rev-vdW-DF2 predicts that solid Ir(C8H13O3)3 (C8H13O3 has SMILES CC([O-])=CC(=O)OC(C)(C)C) (molecular solid, space group: P21/c, formula units per primitive cell: 4, packing: hypothetical, from the Fe analog) has an Ir-O bond length (avg.) of 2.024 Å, a shortest intermolecular hydrogen–hydrogen contact distance of 2.02 Å, an intermolecular d_min(O···H) of 2.48 Å and an intermolecular d_min(C···H) of 2.76 Å.